Calculated properties

SevenNet-0 (machine-learned potential) predicts that S_O (next to 1 Hf, 2 La and 1 Sr) in HfLa2O6Sr (space group R3) (1/18 substitution) has a substitutional energy of 3.2 eV.